Computed values

1. t-hafnium dioxide, As_O, μi = μi(pure element) for every species: r²SCAN with HSE06 band edges (remark: not checked against measurements) defect formation energy E^f for a mid-gap Fermi level 8.41 eV, ground-state defect charge for EF − EV = Eg/2 5 e
2. aluminum nitride (AlN), Bi incorporated on the Al sublattice: DD-RSH-CAM Bi–N nearest-neighbour bond length for charge -4 2.33 Å, distance of the Bi atom from the lattice site, charge -4 0.48 Å
3. B + Ga system (two neutral atoms in free space), energetically most favorable electronic state identified: scalar-relativistic r²SCAN HOMO level at 0.8 Å separation -6.01 eV, HOMO level at 0.9 Å separation -5.88 eV, HOMO level at 1 Å separation -5.65 eV, HOMO level at 1.1 Å separation -5.38 eV, HOMO level at 1.2 Å separation -5.73 eV, HOMO level at 1.3 Å separation -5.75 eV
4. C2H6* dissociation to 2 CH3* on Ir(111): harmonic transition-state theory on RPBE//rev-vdW-DF2 (remark: only an estimate, as no saddle converged) log10(k_rev/s⁻¹) at 300 °C, per site at unit coverages -6.0, reactive sticking coefficient at 300 °C (log10) -24.6
5. the aqueous cleavage of the Ge-N bond of Ge(OH)3-NHGe(OH)3 (a cluster model of the oxidised surface of a nitride of Ge) by HF with H3O⁺, 3 further explicit waters, etchant at 1 mol/L, its parts already together, associative path: LC-ωPBE-D3(BJ)/SMD//B3LYP-D4 (remark: this method missed its lab check; the change with temperature is unreliable) log10 of the Eyring rate constant per bond (s⁻¹) at 80 °C and 1 M preassociated etchant 7.4
6. gaseous Mo(CO)(PF3)⁺, sextet, cation of: carbonyl(trifluorophosphine)molybdenum: ωB97M-V//ωB97X-D3(BJ) (remark: the doublet is spin-contaminated, so the true gap may differ much; a ground state's spin is unsure) electronic energy of the S = 1/2 state with respect to the S = 5/2 state 0.63 eV
7. InGaZnO4 with an amorphous structure, O atom (neighbours Ga at 1.82 Å (which has 5 O), Zn at 1.94 Å (4 O), In at 2.09 Å (5 O); 2.69 Å from the defect) at an O vacancy holding one H (charge -1; as H on metal; the missing O was bonded to 2 In and 2 Zn; nearest metals Zn at 1.6 Å, Zn at 2.2 Å, In at 2.3 Å, In at 2.6 Å and Zn at 3.1 Å): HSE06 ΔSCF on r²SCAN geometries (remark: not checked against measurements; a learned potential made the glass; it may ionize in a larger cell; metals trap two of the electrons, and in HSE06 such forms are almost never as stable as charge +1; includes a lasting rearrangement of the glass; without the cell's charged background, about 0.2 eV higher per unit of positive charge) O 1s core-level binding energy shift relative to the O average in the defect-free film -0.57 eV
8. the reaction SiF3CH3* → CH3* + SiF3* on Si-terminated Mo3Si(110): RPBE//rev-vdW-DF2 (remark: DFT didn't follow the whole path) Ea,app (from the gas-phase reactant) 1.62 eV
9. amorphous phase of In-Ga-Zn-O with 4:1:1 cation stoichiometry, O atom (neighbours In at 2.11 Å (which has 5 O), In at 2.15 Å (5 O), In at 2.19 Å (6 O); 2.65 Å from the defect) at an O vacancy holding one H (charge 0; as H on metal; the missing O was bonded to 3 In and 1 Zn; nearest metals In at 1.9 Å, Ga at 1.9 Å, In at 2.5 Å, In at 3.0 Å and Zn at 3.0 Å): r2SCAN (remark: not checked against measurements; a learned potential made the glass; the structure isn't a minimum in HSE06; it may ionize in a larger cell; this form is never the stable one in HSE06) isotropic hyperfine interaction constant of the ¹⁷O nucleus -35.0 MHz, smallest-magnitude ¹⁷O A-tensor principal component -21.2 MHz, intermediate-magnitude ¹⁷O A-tensor principal component -21.4 MHz, principal ¹⁷O HFCC (largest in magnitude) -62.2 MHz
10. a-SiO2 surface at a coverage of 4.1 F nm⁻², etch step (*O)SiF3 + H2O(g) → *OH + SiF3(OH)(g) (H2O breaking the last Si-O back bond; once the site has reacted with 1 HF), Si site with initial Si-F bond lengths of 1.56, 1.57 and 1.57 Å and Si-O of 1.61 Å, cleavage of the 1.61 Å bond, 1.45 nm² surface cell: transition-state theory on rev-vdW-DF2//r²SCAN+rVV10 (remark: r2SCAN+rVV10 missed its lab check on barriers; one patch of a glass that a learned potential made; one site of one small amorphous model; the surface is metastable, as it has a lower form) log₁₀[r(1 Torr, 25 °C)/s⁻¹] for reaction from the gas phase (r per free site) -7.5, log₁₀[r(1 Torr, 250 °C)/s⁻¹] for reaction from the gas phase (r per free site) -3.4, log₁₀[r(1 Torr, 600 °C)/s⁻¹] for reaction from the gas phase (r per free site) -1.1, log₁₀ of the surface reaction rate constant k (s⁻¹) from the adsorbed state at 25 °C -0.8, log₁₀ of the surface reaction rate constant k (s⁻¹) from the adsorbed state at 250 °C 4.7
11. H interstitial near the interface between HfO2/SiO2 and Si0.75Ge0.25(001) strained to Si, 0.7 Å into the amorphous SiO2 from interface 4, the lower (001) face of Si0.75Ge0.25 against SiO2, bonded to 1 O at charge +1, bonded to 1 Si at charge -1: TASK (remark: one site in one model; shallow levels aren't counted; its depth differs with its charge) charge state with the lowest formation energy at every Fermi level in the Si0.75Ge0.25 gap -1 e
12. wurtzite zinc monoxide (P63mc), Cu_Zn-F_O, charge +1, spin 1/2, about Cs symmetry, nucleus: Cu with 3 O at 1.87 to 1.90 Å, part of the defect and with the most spin: HSE06 (remark: transition-metal guests' couplings missed their lab check; much of the isotropic part may be the PAW potential's error; the orbital term is left out, and may be large) isotropic hyperfine coupling constant a_iso for ⁶³Cu -243 MHz
13. bare Cu(111), band of the C-C stretch of CH bonded to two C (mixed with the bend of CH bonded to two C; the highest in wavenumber of 3 such; 2 modes per cell) at the reacting site after the step aniline → NHPh* + H* (aniline dissociates at a bond to H), 0.9 nm² cell: r²SCAN+rVV10 (remark: such values missed their lab check in r2SCAN+rVV10; the product may have lower forms) intensity-weighted average harmonic wavenumber 1595 1/cm, harmonic band position after H → D exchange 1555 1/cm
14. SiCl2F2* → SiClF2* + Cl* on Co/Si-terminated CoSi(100): r²SCAN+rVV10//rev-vdW-DF2 (remark: the same calculation in rev-vdW-DF2 missed its lab check; an adsorbed state has a lower form, perhaps behind a barrier; DFT didn't follow the whole path; the slab's lower magnetic state isn't used) Ea from the adsorbed reactant 0.31 eV
15. amorphous In-Ga-Zn oxide (In:Ga:Zn = 2:1:3), O atom (bonded to 1 In and 3 Zn; 3.01 Å from the defect) at interstitial H (charge -1; as a hydroxyl; nearest metals Zn at 2.5 Å, Zn at 2.6 Å, In at 2.7 Å, In at 2.9 Å and Zn at 2.9 Å): r2SCAN (remark: such values missed their lab check; a learned potential made the glass; it may ionize in a larger cell; metals trap two of the electrons, and in HSE06 such forms are almost never as stable as charge +1) oxygen-17 quadrupolar coupling C_Q 3.84 MHz, asymmetry ηQ of the quadrupole coupling tensor 0.73
16. wurtzite CdS (P63mc), B on S's site, in the growth that favours it most, with chemical potentials relative to the elements of -0.11 eV for B and -1.57 eV for S: r²SCAN+rVV10 with HSE06 band edges (remark: not checked against measurements) defect formation energy E^f for a mid-gap Fermi level 3.64 eV
17. bromine adatom on unpassivated Ge(100) with dimers buckled in a p(2×2) pattern, coverage of 0.78 × 10¹⁴ cm⁻²: HSE06-D3//r²SCAN+rVV10 (remark: the same calculation in r2SCAN+rVV10 missed its lab check) adsorption energy, negative when adsorption is favourable -3.00 eV, ΔE_ads relative to ½ Br2(g) -1.85 eV
18. SiH(CH3)3(a) → SiH(CH3)2(a) + CH3(a) on the ruthenium (0001) surface: harmonic transition-state theory on optB88-vdW//rev-vdW-DF2 (remark: the same calculation in rev-vdW-DF2 missed its lab check on barriers; it probably has a faster way to split) log10(kf/s⁻¹) at 200 °C 0.3, log10(kf/s⁻¹) at 300 °C 2.0, log10(kf/s⁻¹) at 400 °C 3.2, log10(k_rev/s⁻¹) at 300 °C, per site at unit coverages -10.4, reactive sticking coefficient at 300 °C (log10) -9.1
19. elemental silicon (Si) (Fd-3m), Si-site C impurity at the 30-degree Shockley partial dislocation, Burgers vector 1/6⟨112⟩, line along ⟨110⟩, glide plane (111), core structure: glide set, with its core atoms paired along the line, one defect per 15.4 Å of line: r2SCAN nearest-neighbor distance of C in bulk, q = 0 2.01 Å, Löwdin charge of C in the bulk, charge state 0 -0.77 e, V_rel in bulk (charge state 0) -25.1 Å3
20. H-covered 4H-SiC(000-1), neutral Ga atom on Si's site, 0.98 nm² cell: HSE06-D3(BJ)//r²SCAN+rVV10 (remark: a state is metallic, and so sensitive to the k-mesh; its electronic state is in doubt; its k-points omit Γ, so the gap may be too wide) calculated gap of the thin slab with its surface states (with Ga in the sixth atomic layer) 0.12 eV, highest occupied level of the slab (with Ga in the sixth atomic layer, relative to vacuum) -4.40 eV, lowest unoccupied level of the slab (with Ga in the sixth atomic layer, relative to vacuum) -4.28 eV
21. H at the Σ11 (113)[1-10] STGB in fcc Rh, 1.19 solute atoms/nm²: PBEsol (remark: the same calculation in r2SCAN missed its lab check) ΔE_seg of the lowest-energy segregation site vs. the most stable bulk Rh site (negative = favourable) -0.18 eV
22. bare ZrN(100), etch step NF3(g) → 3 F (each on 1 Zr) + N (on 1 N and 2 Zr) (NF3 breaking its N-F bond), 1.36 nm² cell: r²SCAN+rVV10 (remark: not checked against measurements) reaction energy ΔEr from the isolated reactants to the product -13.01 eV
23. second intermediate in the aqueous cleavage of the Si-O bond of Si(OSiH3)F2-OSiH3 (a cluster model of SiO2) by water (helped by H3PO4), 3 further explicit waters, etchant at 1 mol/L, associative path; at this point: adduct: ωB97M-V/SMD//B3LYP-D4 WBI of the Si–O bond to the leaving group 0.67, intrinsic atomic orbital partial charge on the central silicon atom 1.94 e, IAO partial charge of the leaving oxygen atom -1.00 e
24. amorphous phase of In-Ga-Zn-O with 3:1:1 cation stoichiometry, Ga atom (bonded to 4 O; 3.59 Å from the defect) at interstitial H (charge -1; as a hydroxyl; nearest metals Zn at 2.3 Å, Zn at 2.4 Å, Ga at 2.5 Å, Ga at 2.6 Å and In at 2.6 Å): r2SCAN (remark: such values missed their lab check; a learned potential made the glass; it may ionize in a larger cell; metals trap two of the electrons, and in HSE06 such forms are almost never as stable as charge +1) C_Q (e²qQ/h) of ⁷¹Ga -22.8 MHz, asymmetry ηQ of the quadrupole coupling tensor 0.53